Calculated properties

r2SCAN meta-GGA run on C_Si with additional H in the near-interface region of SiO2/4H-SiC(11-20), site 0.9 Å into 4H-SiC from slab interface 1 (remark: one site in one model; not checked against measurements) finished: binding energy (positive if bound) relative to interstitial H 6.8 Å into the 4H-SiC (Fermi level at the VBM of 4H-SiC) = 2.47 eV, binding energy (positive if bound) relative to interstitial H 6.8 Å into the 4H-SiC (Fermi level at mid-gap of 4H-SiC) = 2.58 eV, binding energy (positive if bound) relative to interstitial H 6.8 Å into the 4H-SiC (Fermi level at the CBM of 4H-SiC) = 2.66 eV